Calculated properties

DFT-HSE06 run on baddeleyite-type hafnia, Ir interstitial, charge +2, spin 1/2, about Ci symmetry, nucleus: O with 1 Ir at 2.01 Å and 3 Hf at 2.13 to 2.23 Å, 2.01 Å from the atom with the most spin, mean of 2 alike finished: ¹⁷O isotropic hyperfine coupling constant = -2.26 MHz, ¹⁷O anisotropic hfi parameter (A∥ − a)/2 = -3.54 MHz, ¹⁷O quadrupolar coupling constant CQ = -4.99 MHz, asymmetry parameter η = 0.41, spin density integrated over the atom's Voronoi cell = 0.016 electrons, local p-channel spin population (PAW-sphere projection) = 0.008 electrons